{"compound": "Ir(211) with adsorbed CH3C(C)OH", "method": "rev-vdW-DF2", "shortest C-Ir distance (adsorbate C, surface Ir) [Å]": 2.00, "longest carbon-carbon bond length in the adsorbate [Å]": 1.49, "d(C–H) in the adsorbate [Å]": 1.10, "d(C–O) in the adsorbate [Å]": 1.34, "d(O–H) in the adsorbate [Å]": 0.99}
{"compound": "sinoite (Si2ON2)", "system": "boron-on-nitrogen substitution", "method": "DD-RSH-CAM", "zero-phonon line for hole capture in charge state -1 [eV]": 4.27, "relaxation energy for hole capture in charge state -1 [eV]": 0.92, "mean energy of the phonons coupled to hole capture by a centre of charge -1 [meV]": 96, "Huang–Rhys factor (lower bound) for hole capture in the -1 charge state": 9.6, "classical hole capture barrier from the configuration coordinate diagram (initial charge -1) [eV]": 3.03, "vertical emission energy for radiative hole capture by the -1 state [eV]": 3.35}
{"compound": "gold at the coincidence-lattice interface of copper (111) with the (0001) face of β-phase Si3N4", "system": "substituting on the most open Cu site, one solute atom per 0.50 nm², matched at 9:1 surface cells, rotated by 0°, Si3N4 strained by -0.3% and -0.3%", "method": "DFT-r2SCAN", "remark": "not checked against measurements; an idealized interface, with no sites tried inside the Si3N4", "energy of the segregated solute minus that of the solute on a substitutional site in bulk Cu [eV]": -0.23}
{"compound": "non-crystalline InGaZnO4", "system": "O atom (of a hydroxyl; neighbours Ga at 1.91 Å (which has 4 O), In at 2.21 Å (6 O); H at 0.974 Å; 0.97 Å from the defect) at interstitial H (charge -1; as a hydroxyl; nearest metals Ga at 2.5 Å, Ga at 2.7 Å, In at 2.7 Å, Zn at 2.7 Å and Ga at 2.8 Å)", "method": "HSE06 on r²SCAN geometries", "remark": "such values missed their lab check; a learned potential made the glass; it may ionize in a larger cell; metals trap two of the electrons, and in HSE06 such forms are almost never as stable as charge +1; includes a lasting rearrangement of the glass; the sign means little, as η is near 1", "¹⁷O quadrupolar coupling constant C_Q [MHz]": -6.08, "quadrupolar asymmetry": 0.98}
{"compound": "(Al + Ta)-doped rutile TiO2 (16-f.u. cell, Ti sites substituted with 1 Al and 1 Ta)", "system": "lowest arrangement found, stress-free, space group Fmmm, the ideal rutile cell's axes a ≤ b", "method": "PBEsol on r²SCAN+rVV10 geometries", "remark": "not checked against measurements", "a-axis Born effective charge averaged over the Al atoms [e]": 3.66, "mean Born charge of aluminum in the b direction [e]": 3.66, "mean Z*cc(Al) [e]": 3.91, "a-axis Born effective charge averaged over the O atoms [e]": -3.02, "mean Born charge of oxygen in the b direction [e]": -3.02, "mean Z*cc(O) [e]": -3.66}
{"compound": "H loss from C6H6* to give H* and cyclic CCHCHCHCHCH* on Ru(10-15)", "method": "RPBE//rev-vdW-DF2", "reaction barrier measured from the adsorbed reactant [eV]": 0.72, "ETS relative to the gas-phase reactant [eV]": -0.21}
{"compound": "4H-SiC", "space_group": "P63mc", "system": "vacancy of Si, 4H polytype, charge -1, spin 3/2, on the hexagonal site of Si, about C3v symmetry, nucleus: Si with 4 C at 1.84 to 1.90 Å, 1.84 Å from the atom with the most spin, mean of 3 alike", "method": "DFT-HSE06", "remark": "the isotropic part lacks core polarization", "isotropic hyperfine constant a(²⁹Si) [MHz]": 8.13, "axial component b of the ²⁹Si hyperfine tensor (A∥ = a + 2b) [MHz]": -0.14}
{"compound": "gaseous W(CO)3(NH3)⁻", "system": "anion of: amminetricarbonyltungsten", "method": "ωB97M-V//ωB97X-D3(BJ)", "lowest-energy spin multiplicity": 2}
{"compound": "zincblende GaP", "space_group": "F-43m", "system": "tantalum at an interstitial site, with the pure elements as reservoirs", "method": "rev-vdW-DF2 with HSE06 band edges", "remark": "a lower state may be missing; not checked against measurements", "ΔHf (EF = E_VBM + Eg/2) [eV]": 4.30, "equilibrium charge state for a mid-gap Fermi level [e]": 1}
{"compound": "amorphous SiO2 with one OH group to six Si (modelled as Si36O75H6)", "system": "reaction Si-O + H2 → Si-H + H-O of one molecule with one Si-O bond, at one 1.64 Å bond picked for a low transition state, with the attacked Si bonded to 4 O, and the leaving O to 2 Si at an angle of 120° to the bond", "method": "transition-state theory on r²SCAN+rVV10", "remark": "not checked against measurements; the glass is a bond-switching model; no tunnelling or back reaction", "log₁₀(k0/s⁻¹) at 25 °C, with the zero-point term absorbed into the prefactor k0": 10.3, "log10 rate coefficient (s⁻¹, molecule already at the bond, 400 °C)": -6.7, "log10 of the number of reactions per bond per second at 400 °C when equilibrated with the gas at 1 bar": -9.6, "log₁₀(k0/s⁻¹) at 400 °C, with the zero-point term absorbed into the prefactor k0": 10.3, "log10 rate coefficient (s⁻¹, molecule already at the bond, 900 °C)": 0.4, "log10 of the number of reactions per bond per second at 900 °C when equilibrated with the gas at 1 bar": -2.6}
{"compound": "Sn-substituted β-Ga2O3 (C2/m, Sn on Ga sites, Sn/(Sn+Ga) = 4.17 at.%, 1.6×10²¹ cm⁻³)", "system": "periodic array of neutral dopants, site beside 6 O, at the undoped r2SCAN lattice, site symmetry m, no spin-orbit coupling", "method": "HSE06 on r²SCAN geometries", "remark": "not checked against measurements", "electron–dopant scattering potential (rms matrix element × cell volume) for states 0.67 Å⁻¹ apart and 1.21 eV from the band edge [eV Å³]": 94}
{"compound": "interstitial N at the coincidence interface of B20 CoSi(001) with Ti(0001)", "system": "one solute atom per 1.15 nm², matched at 6:15 surface cells, rotated by 0°, Ti strained by 3.4% and -0.5%", "method": "DFT-r2SCAN", "remark": "this method missed its lab check; an idealized interface, with no sites tried inside the Ti; the partner has distorted; the host has moments that may be an artifact; the interface was relaxed in a higher electronic state; the conductor would break within itself first", "ΔW_sep per solute atom (Rice-Wang), solute on the CoSi fracture surface, negative for embrittlement [eV]": 2.53, "ΔW_sep (solute on the CoSi fracture surface) [J m⁻²]": 0.35}
{"compound": "isolated neutral V–Hg diatomic system", "system": "lowest electronic state found, classical scattering by the repulsive part of the potential, by centre-of-mass energy", "method": "scalar-relativistic CCSD(T)", "remark": "not checked against measurements", "momentum transfer cross-section σmt at a collision energy of 100 eV [Å²]": 4.64}
{"compound": "freestanding (011)-oriented HfO2 thin film 8 cation layers thick, cut from the ferroelectric orthorhombic Pca2_1 phase", "system": "polar axis c, with 5 H2O taken up on each face per 37 Å² cell", "method": "r²SCAN+rVV10", "remark": "not checked against measurements; includes the effect of the field from its faces' net charge", "surface excess energy per unit area relative to the parent crystal and gaseous H2O at 0 K, averaged over both sides [J m⁻²]": -0.620, "ΔE vs. bulk m-phase (P21/c) and free H2O at 0 K [meV per cation]": -135.0}
{"compound": "gas-phase abstraction Mo(N(CH3)2)4 + OH → Mo(CH3NCH2)(N(CH3)2)3 + H2O", "method": "ωB97X-D3(BJ)", "q_Hirshfeld(Mo) in product 1 [e]": 0.73, "r_O–H (new bond in product 2) [Å]": 0.96, "second-product Mayer bond order for the newly created O–H bond": 1.00, "Hirshfeld partial charge q(O) in the second product [e]": -0.33}
{"compound": "zinc-blende GaAs", "space_group": "F-43m", "system": "Si on Ga's site next to a vacancy of As, net spin 1 μB at charge +1 and 0 μB at charge 0", "method": "DD-r²SCAN", "remark": "one charge is never the lowest (negative U)", "offset ΔQ of the potential energy curve minima for charge states +1 and 0 [amu^½ Å]": 2.79, "max. atomic displacement, +1/0 [Å]": 0.29}
{"compound": "Si-doped tetragonal ZrO2 (P42/nmc) with 6.25% of the cation sites substituted", "system": "clamped to the polar phase's (001) plane at -1% biaxial strain, in its own lowest orientation, one quasi-random Zr30Si2O64 cell", "method": "DFT-r2SCAN", "remark": "the same calculation in r2SCAN+rVV10 missed its lab check; the tetragonal cell is distorted, and is tetragonal only on average", "εr^S (static, mean)": 38.0, "strain-clamped static relative permittivity normal to the film, fourfold axis perpendicular to the film normal": 42.8, "smallest principal static relative permittivity, strain-clamped": 19.1, "ε2^S (static, ε1^S ≤ ε2^S ≤ ε3^S, principal values)": 38.3, "greatest principal value of the static relative permittivity tensor at zero strain change": 56.6}
{"compound": "clean RuAl(110) surface", "system": "C atom (bonded to 3 H and N; one of 2 alike) of intact adsorbed SiH3(NMe2), coverage 1.00 per nm²", "method": "PBEsol ΔSCF on r²SCAN+rVV10 geometries", "remark": "not checked against measurements; at best metastable, as a reacted form is lower", "core-level C 1s binding-energy shift (relative to C bonded to 3 H and N in gaseous SiH3(NMe2), after adding the adsorbate-free surface's work function) [eV]": -1.03}
{"compound": "a stack of amorphous SiO2 on monolayer MoS2", "system": "interface 2", "method": "r²SCAN+rVV10", "remark": "one small model of the interface; the same calculation in HSE06 missed its lab check", "valence band offset (VBM of monolayer MoS2 less that of amorphous SiO2) [eV]": 2.14, "conduction band offset (CBM of amorphous SiO2 less that of monolayer MoS2) [eV]": 2.37}
{"compound": "Y-doped wurtzite AlN with Y on 16.7% of cation sites", "system": "stress-free, one quasi-random Al40Y8N48 cell, single domain", "method": "r²SCAN+rVV10", "remark": "not checked against measurements", "piezoelectric tensor component e33 [C m⁻²]": 1.79, "piezoelectric tensor component e31 [C m⁻²]": -0.74, "piezoelectric tensor component e15 [C m⁻²]": -0.40, "e31,f [C m⁻²]": -1.47}
{"compound": "unsupported slab model of β-Ga2O3(001) built from 6 cation layers of the C2/m crystal", "system": "indexed on a 12.2 × 3.0 × 5.8 Å cell, 2×1 cell, with 1 × (O replaced by 2 Cl) on each face per 37 Å² cell", "method": "r²SCAN+rVV10", "remark": "not checked against measurements; the k-mesh can miss a band edge", "EA (bulk band edge, mean of both faces) [eV]": 4.95}
{"compound": "amorphous Al2O3 with 7.2 OH per 100 Å² of surface", "system": "reaction Mo(CO)6 → Mo(CO)5* + CO at a full inhibitor layer of (dimethylamino)dimethyl(octyl)silane (bound by SiMe2(nOct)(NMe2) + H* → SiC10H23* + C2H7N; 2.7 per nm²), less one molecule per cell,, 1.11 nm² cell, gas at 10 Pa", "method": "transition-state theory on optB88-vdW//r²SCAN+rVV10", "remark": "not checked against measurements; an unconfirmed saddle; one patch of a glass that a learned potential made; the separated products may be too high; the slab has a lower form; with estimated vibrations", "log10 of the site-normalized net reaction rate in s⁻¹ at 150 °C, with competing channels neglected": -13.8, "log10 of the site-normalized net reaction rate in s⁻¹ at 250 °C, with competing channels neglected": -11.3, "log10 of the site-normalized net reaction rate in s⁻¹ at 350 °C, with competing channels neglected": -9.5}
{"compound": "gaseous BiBr⁻", "system": "doublet, anion of: bismuth monobromide", "method": "B2GP-PLYP-D3(BJ)//ωB97X-D3(BJ)", "electronic energy difference E(quartet) − E(doublet) [eV]": 0.18}
{"compound": "Si2H6 adsorbed on Mo(110) precovered with 5.3 Cl per nm²", "system": "1.12 nm² cell", "method": "rev-vdW-DF2", "remark": "an adsorbate has partly split; it may split as it lands", "shortest Si-Mo distance (adsorbate Si, surface Mo) [Å]": 2.50, "shortest H-Mo distance (adsorbate H, surface Mo) [Å]": 1.85, "longest Si–H bond in the adsorbed species [Å]": 1.73, "intra-adsorbate Si–Si bond length [Å]": 2.85}